LAK on r²SCAN geometries predicts that an O atom (bonded to 3 In and 1 Zn; 3.26 Å from the defect) at an O vacancy holding one H (charge -1; as H on metal; the missing O was bonded to 3 In and 1 Zn; nearest metals Zn at 1.7 Å, In at 1.9 Å, In at 2.7 Å, Zn at 3.1 Å and In at 3.2 Å) in amorphous InGaZnO_x (In/Ga/Zn molar ratio 5/1/6) (remark: such values missed their lab check; a learned potential made the glass; metals trap two of the electrons, and in HSE06 such forms are almost never as stable as charge +1) has a ¹⁷O quadrupole coupling C_Q (eQV_zz/h) of -1.64 MHz.

r²SCAN+rVV10//rev-vdW-DF2 predicts that H2O2* dissociation to 2 OH* on Ir(111) pre-covered with 7.8 Cl atoms/nm² (surface cell area 1.03 nm²) (remark: not checked against measurements; the layer rearranges into a higher form than its reference, and a lower one may exist; the search may have missed a lower arrangement of the layer) has a surface reaction energy ΔE, each adsorbate in its own cell of -1.91 eV.

r2SCAN meta-GGA predicts that a Zn atom (bonded to 4 O and 1 H; to 4 O without the defect; 1.66 Å from the defect) at interstitial H (charge -1; as H on metal; nearest metals Zn at 1.6 Å, Zn at 1.7 Å, Zn at 2.8 Å, Zn at 2.8 Å and Ga at 3.0 Å) in amorphous InGaZnO_x (In/Ga/Zn molar ratio 2/1/3) (remark: not checked against measurements; a learned potential made the glass; usually not the lowest form at this charge; without the cell's charged background, about 0.2 eV higher per unit of positive charge; with the core hole its sign may differ) has an initial-state ΔBE(Zn 1s) vs. the Zn mean in the defect-free film of -0.02 eV and an initial-state Zn 1s core-level shift (CLS) from the same atom's binding energy in the pristine structure of 0.06 eV.

optB86b-vdW on r²SCAN geometries gives Na on Zr's site in ZrSi2 (Cmcm) (rich limits set by the pure elements or spontaneous vacancies, ignoring other compounds) (remark: not checked against measurements) a Na impurity formation energy in the Zr-rich limit, referenced to bulk Na of 3.27 eV and a Na impurity formation energy in the Si-rich limit, referenced to bulk Na of 1.26 eV.

r²SCAN on HSE06 geometries gives Zn_Al–Mg_Al in wurtzite aluminium nitride (P63mc) (charge 0, spin 1, about Cs symmetry, nucleus: N with 2 Al at 1.88 Å, 1 Mg at 2.06 Å and 1 Zn at 2.06 Å, with the most spin) an e²Qq/h (¹⁴N) of 4.47 MHz and a net unpaired spin inside the atomic Voronoi polyhedron of 0.589 electrons.

HISS + transition-state theory with a kT/h prefactor predicts that an O DB with two Al back bonds near the amorphous Al2O3/monolayer MoS2 interface (1.6 Å into the amorphous Al2O3 from interface 1, total charge 0, reaction: O-H + H′2 → O-H′ + HH′) (remark: one path at one site in one model; an end point may not be fully relaxed; not checked against measurements) has a log10 of the ZPE-corrected reverse rate constant in s⁻¹ at 125 °C of -6.6 and a log10 of the ZPE-corrected reverse rate constant in s⁻¹ at 400 °C of 1.6.

r²SCAN ΔSCF on r²SCAN+rVV10 geometries gives a C atom (bonded to 2 H, O and C; one of 3 alike) of intact adsorbed (3-aminopropyl)triethoxysilane on amorphous SiO2 with 4.1 F per nm² (coverage 0.69 per nm²) (remark: not checked against measurements; one small patch, and a learned potential made the glass; the surface is metastable, as it has a lower form) a core-level C 1s binding-energy shift (relative to C bonded to 2 H, O and C in gaseous APTES) of 0.61 eV, an initial-state part of the C 1s shift (relative to C bonded to 2 H, O and C in gaseous APTES) of 1.17 eV and a final-state (screening) part of the C 1s shift (relative to C bonded to 2 H, O and C in gaseous APTES) of -0.56 eV.

r²SCAN+rVV10 predicts that amorphous InGaZnO4 with 7.7 S-for-O substitutions per nm² on its originally clean surface (1.16 nm² surface cell) (remark: a rebuilt layer, which a real surface needn't reach; from a provisional projection; one patch of a glass that a learned potential made; the slab may be too thin) has an initial-state average ICOHP of the back bonds to O left unbroken, for surface Zn that gains 2 added S neighbours of -2.01 eV and a post-modification mean ICOHP of surviving back bonds to O at surface Zn bonded to 2 added S of -1.90 eV.

LAK on r²SCAN geometries predicts that an O atom (neighbours Ga at 1.78 Å (which has 4 O), Ga at 1.82 Å (4 O); 2.41 Å from the defect) at interstitial H (charge -1; as H on metal; nearest metals Ga at 1.6 Å, Ga at 1.8 Å, Ga at 2.8 Å, Ga at 2.9 Å and Ga at 3.0 Å) in glassy Ga2O3 (remark: such values missed their lab check; a learned potential made the glass; usually not the lowest form at this charge) has a ¹⁷O quadrupole coupling C_Q (eQV_zz/h) of -5.64 MHz and an EFG asymmetry parameter η of 0.60.

PBEsol on r²SCAN geometries gives osmium diffusion by exchange with a vacancy in IrO2 (iridium dioxide) (P42/mnm) (substitutional on the Ir site, paired with V_Ir) (remark: not checked against measurements; activation energies built on it missed their lab check) a barrier to long-range 3D migration of 5.12 eV and a highest transition-state energy among the impurity hops, referenced to the ground-state impurity–vacancy complex of 5.12 eV.

RPBE//r²SCAN+rVV10 predicts that the ligand transfer F* + Al(CH3)3 → CH3* + AlF(CH3)2, which hands CH3 to a top Hf atom (originally bonded to 5 F and 1 O) on amorphous HfO2 with 6.7 F per nm² (1.19 nm² cell) (remark: not checked against measurements; one patch of a glass that a learned potential made; the surface is metastable, as it has a lower form) has a most strongly bound state energy found, relative to the isolated reactants of -0.97 eV and a reaction energy from the most strongly bound state found to the separated products of 1.25 eV.

DFT (PBEsol) gives diffusion of the pair of substitutional Si and a vacancy on Al sites along the Σ5 (310)[001] symmetric tilt grain boundary in L12 Al3Sc (remark: not checked against measurements) an E_seg relative to the same defect in bulk Al3Sc (negative = bound) of -1.51 eV.

HSE06-D3(BJ)//r²SCAN+rVV10 predicts that the reaction B(C2H5)3(g) → B(C2H5)2* + C2H5* (dissociative adsorption; B(C2H5)2 goes to the N atom and C2H5 to the Ga atom) at two bonded surface atoms (bare Ga and bare N) on clean (11-20) surface of GaN (1.14 nm² supercell) (remark: not checked against measurements) has a reactant adsorption energy (negative if bound) of -1.98 eV and a product energy relative to the isolated reactants of -2.62 eV.

ωB97X-D3(BJ) gives the gas-phase formation of SiHF2N(CH3)2 and H2 from SiH2FN(CH3)2 and HF by protonolysis a bond length r(Si–H) (reactant 1, reacting bond) of 1.48 Å, a Mayer bond order of the reacting Si-H bond in the first reactant of 0.95, a Hirshfeld charge q_Si in reactant 1 of 0.43 e, a reacting H-F bond distance in reactant 2 of 0.93 Å and a Mayer's bond order for the reacting hydrogen-fluorine bond in the second-listed reactant of 0.97.

HSE06 hybrid DFT predicts that an O vacancy near the interface of HfSiO4 on Si(001) (0.8 Å into the amorphous HfSiO4 from interface 1, the upper (001) face of Si against HfSiO4, at a site bonded to 2 Si, Fermi level at the VBM of Si, against O2 molecules) (remark: one site in one model; a nearby site is lower; a lower state of another sort isn't counted; not checked against measurements) has an E^f (q = +1) of 5.75 eV and an E^f (q = 0) of 5.15 eV.

r2SCAN meta-GGA gives H diffusion along the coincidence interface of Mo(110) with bcc Ta(110) (matched at 9:8 surface cells, rotated by 19.5°, Ta strained by 1.1% and 1.1%) (remark: this method missed its lab check; an idealized interface; the defect probably lies lower away from the interface; an atom of the conductor has entered the other material) an E_seg relative to the most stable bulk Mo site (negative = bound) of -0.44 eV.

r²SCAN on HSE06 geometries gives Cr_i–Ga_Si in diamond cubic elemental silicon (Fd-3m) (charge 0, spin 5/2, about C3v symmetry, nucleus: Si with 4 Si at 2.32 to 2.35 Å, 4.82 Å from the atom with the most spin, mean of 3 alike) a net unpaired spin inside the atomic Voronoi polyhedron of 0.017 electrons.

PBEsol on HSE06 geometries gives Ta_Zr–Al_Zr in baddeleyite (zirconium oxide) (charge +1, spin 1/2, about C1 symmetry, nucleus: Zr with 7 O at 2.04 to 2.31 Å, 2.31 Å from the atom with the most spin) (remark: a lower, rearranged state exists; the isotropic part is numerically unsure by about 3 MHz; the isotropic part lacks core polarization) an a_iso(⁹¹Zr) of 7.64 MHz.

rev-vdW-DF2//r²SCAN+rVV10 predicts that the reaction H2S → SH* + H* (dissociative adsorption) on bare GaAs(110) (1.35 nm² cell) (remark: r2SCAN+rVV10 missed its lab check on barriers) has an activation energy from the adsorbed state of 0.98 eV, a transition state energy with respect to the isolated reactants of 0.24 eV and a ΔE‡_rev of 1.01 eV.

r²SCAN+rVV10 on r²SCAN geometries gives an interstitial Mg atom in a-SiOₓ (x = 1.75) (defect charge 0, ensemble average over cells) (remark: not checked against measurements; the glass is a bond-switching model; an electronic state is unsure) a barrier to diffuse 10 Å from its lowest-energy site of 2.72 eV.

HSE06 hybrid DFT predicts that Ga_Si–Be_Si in 4H-carborundum (4H polytype, charge 0, spin 1/2, on the hexagonal site of Si and the hexagonal site of Si, about C1 symmetry, nucleus: Si with 4 C at 1.85 to 1.91 Å, 1.87 Å from the atom with the most spin) (remark: not fully relaxed; probably depends on the cell's size; the isotropic part lacks core polarization) has a ²⁹Si A-tensor principal component of least magnitude of 17.6 MHz, a ²⁹Si A-tensor principal component of second-largest magnitude of 20.4 MHz and a largest-magnitude principal component of A(²⁹Si) of 21.4 MHz.

harmonic transition-state theory on RPBE//rev-vdW-DF2 gives the dissociation of adsorbed CH3OH into adsorbed CH2OH and H on Cl-precovered Ru(0001) (5.9 Cl atoms per nm²) (surface cell area 1.02 nm²) a decadic logarithm of the forward rate coefficient in s⁻¹ at 200 °C of 2.2, a decadic logarithm of the forward rate coefficient in s⁻¹ at 300 °C of 3.9, a decadic logarithm of the forward rate coefficient in s⁻¹ at 400 °C of 5.2 and a log10 of the backward rate constant in site⁻¹ s⁻¹ at 300 °C and unit coverages of 7.9.

r²SCAN molecular dynamics gives one impact of a neutral 50 eV Ar atom on reconstructed bare β-Si3N4(0001) (at 75° polar incidence onto a 0 K slab, trajectory passing 1.55 Å from N 0.5 Å below the top and 1.64 Å from Si 0.9 Å below the top) (remark: one trajectory, not a mean) a kinetic energy of the remaining atoms at the end of the simulation (188 fs) of 3.40 eV, a ΔPE at the last time step (188 fs) of 3.18 eV and an energy lost to the surrounding solid (modeled as damping) by the end of the simulation at 188 fs of 2.93 eV.

ωB97X-D3(BJ) predicts that gaseous MoCl6 has a permanent electric dipole moment (μ) of 0.02 D.

ωB97X-D3(BJ) gives gaseous GaCp3⁻ (doublet, anion of: tris(cyclopentadienyl)gallium) a Hirshfeld charge of the gallium atom of 0.33 e, a net Hirshfeld charge per cyclopentadienyl (Cp) ligand of -0.44 e, an unpaired spin population on gallium from Hirshfeld analysis of 0.56 and a Hirshfeld spin population on each cyclopentadienyl ligand of 0.15.

PBEsol on HSE06 geometries predicts that V_C–N_C in cubic diamond (carbon) (0 charge state, S = 1/2, symmetry close to Cs) (remark: may be spin-contaminated) has a total spin population on the C atoms of 0.98 electrons and a total spin population on the N atoms of 0.02 electrons.

harmonic transition-state theory on optB88-vdW//rev-vdW-DF2 gives the reaction Hf(CH3O)(MeCp)2(CH3)* → Hf(CH3O)(MeCp)(CH3)* + (MeCp)* on Si-terminated HfSi(210) (axes b < c < a) (remark: the same calculation in rev-vdW-DF2 missed its lab check on barriers; DFT didn't follow the whole path) a decadic logarithm of the forward rate coefficient in s⁻¹ at 200 °C of 5.5, a decadic logarithm of the forward rate coefficient in s⁻¹ at 300 °C of 7.1, a decadic logarithm of the forward rate coefficient in s⁻¹ at 400 °C of 8.3, a log10 of the backward rate constant in site⁻¹ s⁻¹ at 300 °C and unit coverages of -4.3 and a base-10 logarithm of the reactive sticking coefficient at 300 °C of 0.0.

r²SCAN+rVV10 predicts that an O DB with two Hf back bonds near the amorphous HfO2/monolayer WSe2 interface (1.2 Å into the amorphous HfO2 from interface 2, total charge 0, reaction: O-H + H′2 → O-H′ + HH′) (remark: one path at one site in one model; an end point may not be fully relaxed; not checked against measurements) has a reaction energy of 0.00 eV.

r²SCAN+rVV10 predicts that WSe2 (tungsten(IV) selenide) (P63/mmc) (2H, (0001)[1-100] shear, all other stress components relaxed) has a gap between the layers (at 5.2% shear strain) of 3.312 Å, a gap between the layers (at 6.1% shear strain) of 3.338 Å, a gap between the layers (at 7% shear strain) of 3.365 Å and a gap between the layers (at 10.5% shear strain) of 3.396 Å.

r2SCAN meta-GGA predicts that a Ga atom (bonded to 5 O; 3.20 Å from the defect) at interstitial H (charge -1; as a hydroxyl; nearest metals Ga at 2.4 Å, Zn at 2.6 Å, In at 2.8 Å, Ga at 3.0 Å and Ga at 3.1 Å) in amorphous In-Ga-Zn oxide (In:Ga:Zn = 2:3:1) (remark: not checked against measurements; a learned potential made the glass; metals trap two of the electrons, and in HSE06 such forms are almost never as stable as charge +1; includes a lasting rearrangement of the glass; without the cell's charged background, about 0.2 eV higher per unit of positive charge; with the core hole its sign may differ) has an initial-state ΔBE(Ga 1s) vs. the Ga mean in the defect-free film of 0.37 eV and an initial-state Ga 1s core-level shift (CLS) from the same atom's binding energy in the pristine structure of -0.13 eV.

r²SCAN+rVV10 gives Ru_5/m-WO3(001) (clean surface) (lowest-energy isomer identified, without surface reaction) (remark: this method missed its lab check) an energy gain per atom on clustering of isolated adatoms (positive if clustering is favourable) of 0.92 eV, a reaction energy for cluster(N) → cluster(N−1) + isolated adatom, all adsorbed of 1.52 eV, a formation energy per atom relative to the bulk metal of 2.15 eV, an energy released per atom on forming the adsorbed cluster from free gas-phase atoms (positive if exothermic) of 4.52 eV and a splitting energy into 3-atom + 2-atom adsorbed clusters of 2.64 eV.

rev-vdW-DF2 predicts that a CN adlayer on the Al/Cu-terminated (001) surface of η2-CuAl (axis setting b < c < a) (surface cell area 1.23 nm²) (remark: lies above a mixture of thinner and denser layers in rev-vdW-DF2) has an electron work function at a surface coverage of 4.9 nm⁻² of 5.43 eV and an average Bader charge per adsorbate at a coverage of 4.9 nm⁻² of -0.96 e.